Calculated properties

When an O atom (bonded to 1 Ga and 2 Zn; 3.26 Å from the defect) at interstitial H (charge -1; as a hydroxyl; nearest metals Ga at 2.5 Å, Zn at 2.6 Å, Zn at 2.6 Å, Zn at 2.9 Å and Ga at 2.9 Å) in a-In–Ga–Zn–O with cation ratio In:Ga:Zn = 1:1:4 is calculated with DFT (r2SCAN) (remark: not checked against measurements; a learned potential made the glass; it may ionize in a larger cell; metals trap two of the electrons, and in HSE06 such forms are almost never as stable as charge +1; without the cell's charged background, about 0.2 eV higher per unit of positive charge; with the core hole its sign may differ), the initial-state O 1s core-level binding energy shift relative to the O average in the defect-free film is -0.25 eV and the defect-induced initial-state shift in the O 1s binding energy of the same atom is -0.01 eV.

When an O atom (bonded to 2 In and 1 Ga; 3.24 Å from the defect) at an O vacancy (charge 0; the missing O was bonded to 2 In and 1 Ga; nearest metals In at 1.7 Å, Ga at 1.8 Å, In at 2.6 Å, Zn at 3.7 Å and Ga at 3.8 Å) in a-In–Ga–Zn–O with cation ratio In:Ga:Zn = 10:1:1 is calculated with DFT (r2SCAN) (remark: not checked against measurements; a learned potential made the glass; with the core hole its sign may differ), the initial-state O 1s core-level binding energy shift relative to the O average in the defect-free film is -0.05 eV and the defect-induced initial-state shift in the O 1s binding energy of the same atom is -0.03 eV.

When an O atom (bonded to 3 In and 1 Ga; 2.71 Å from the defect) at interstitial H (charge -1; as H on metal; nearest metals Ga at 1.6 Å, In at 2.0 Å, Zn at 3.0 Å, Ga at 3.1 Å and In at 3.5 Å) in a-In–Ga–Zn–O with cation ratio In:Ga:Zn = 2:3:1 is calculated with DFT (r2SCAN) (remark: not checked against measurements; a learned potential made the glass; usually not the lowest form at this charge; includes a lasting rearrangement of the glass; without the cell's charged background, about 0.2 eV higher per unit of positive charge; with the core hole its sign may differ), the initial-state O 1s core-level binding energy shift relative to the O average in the defect-free film is 0.55 eV and the defect-induced initial-state shift in the O 1s binding energy of the same atom is 0.08 eV.

When an O atom (neighbours Zn at 2.08 Å (which has 5 O), In at 2.10 Å (6 O), In at 2.14 Å (6 O), In at 2.30 Å (6 O)) in amorphous In-Ga-Zn oxide (In:Ga:Zn = 4:1:1) (defect-free, quenched sample 5) is calculated with DFT (r2SCAN) (remark: not checked against measurements; a learned potential made the glass), the initial-state O 1s core-level binding energy shift relative to the O average in the defect-free film is -0.26 eV.